According to ωB97X-D3(BJ), the gas-phase ligand exchange MoHCp(CO)3 + SiH3N(CH3)2 → Mo(N(CH3)2)Cp(CO)3 + SiH4 has a reaction entropy at 298 K and 1 bar of -35.8 J/(mol K) and a zero-point contribution to the reaction enthalpy of -4.3 kJ/mol. According to r2SCAN+rVV10, an adsorbed Ag monomer on Cu(100) stretched biaxially by 3% has an energy change on exchange with a surface atom of 0.268 eV. According to DFT (r2SCAN), a nearest-neighbor V_Nb–O_i pair in Al3Nb (I4/mmm, #139) (tetragonal D0_22-ordered, space group I4/mmm (No. 139)) has a relaxation volume (256-site supercell) of -1.4 Å³, a distance from the defect atom to the nearest Al atom of 1.99 Å, a distance from the O defect atom to the center of the vacant site of 1.60 Å and a Bader charge of the O defect atom of -1.91 e. According to PBEsol at r2SCAN's lattice, a nearest-neighbor N_O–C_O pair in monoclinic ZrO2 (charge +3, at a 3-fold site of O, C1 symmetry, local vibrational mode: the only one, mainly a stretch of N-C) (remark: its lab check passed, but had no case like this) has a harmonic wavenumber of 2013 cm-1. At the r2SCAN + one-dimensional multiphonon theory with HSE06 coupling level, Cl on Te's site in ZnTe (F-43m) (net spin 1 μB at charge 0 and 0 μB at charge -1) (remark: one charge is never the lowest (negative U); one vibration describes it poorly; from an extrapolated curve; other routes probably dominate; such values missed their lab check badly, and real capture can be far faster) shows a direct multiphonon capture cross-section at 300 K (hole capture at charge -1) of 7.3e-18 cm². According to r2SCAN with HSE06 band edges, K_i in wurtzite InN (remark: a lower state may be missing; this method missed its lab check) has a highest stable charge of 1 e and a lowest stable charge of 0.00 e. At the optB86b-vdW on r2SCAN geometries level, dissolved Hf in RuTi (Pm-3m, #221) (chemical-potential range limited by precipitation of the pure elements or by vacancies forming spontaneously, without other compounds as competing phases) (remark: the same calculation in r2SCAN missed its lab check; may not be converged with the cell's size; this route is in doubt) shows an equilibrium activation energy of diffusion by Ru vacancies, from its most stable site (Ru-rich) of 10.17 eV and an equilibrium activation energy of diffusion by Ru vacancies, from its most stable site (Ti-rich) of 5.58 eV. At the DFT (r2SCAN) level, a nearest-neighbor F_i–P_Si pair in 4H-SiC (P63mc, #186) (4H host, defect with charge 0 and Cs point-group symmetry) (remark: further local modes may be missing) shows a mean distance from P to 4 C neighbours (for the defect's P) of 1.835 Å, a mean distance from F to 3 Si neighbours (for the defect's F) of 1.871 Å and a net spin moment of 0 μB. According to HISS, Be_Ga in beta-Ga2O3 (4-coordinate Ga site, mean Ga–O bond length 1.84 Å, spin-only moments 2 μB (charge +1) and 1 μB (charge 0)) (remark: the same atoms are lower as another defect; the host also self-traps holes; such values missed their lab check) has a vertical photoionization energy (hole release from charge +1) of 2.74 eV. At the LAK on r2SCAN geometries level, an O atom (bonded to 3 Ga; 2.94 Å from the defect) at interstitial H (charge -1; as H on metal; nearest metals Zn at 1.7 Å, Ga at 1.8 Å, Zn at 3.1 Å, Zn at 3.2 Å and Ga at 3.2 Å) in amorphous Ga-Zn oxide (Ga:Zn = 1:1) (remark: such values missed their lab check; a learned potential made the glass; usually not the lowest form at this charge) shows a quadrupole coupling C_Q of ¹⁷O of 5.01 MHz. At the DFT-PBEsol level, Zr at the Σ11 (113)[1-10] symmetric tilt grain boundary in bcc Mo (one solute atom per 0.99 nm²) (remark: only its sign in r2SCAN was checked against measurements) shows a Rice-Wang change in the work of separation per solute atom (negative if embrittling) (solute at its most stable site on either fracture surface) of 0.46 eV. According to r2SCAN on r2SCAN+rVV10 geometries, a C atom (in C2H6N; bonded to 3 H and N; one of 2 alike) of the adsorbed product of the step SiH(NMe2)3 → SiH(NMe2)2* + NMe2* on clean wurtzite ZnO(10-10) (coverage 0.75 × 10¹⁴ cm⁻²) (remark: the product may have lower forms) has a Bader charge of C (ground state) of 0.35 e, a Bader charge of C (with the core hole, counting its charge) of -0.77 e, an adsorbate's gain of Bader electrons with the core hole (which overstates the charge transfer) of 0.21 and a range of the initial-state C 1s shifts over the like atoms (highest less lowest) of 0.06 eV.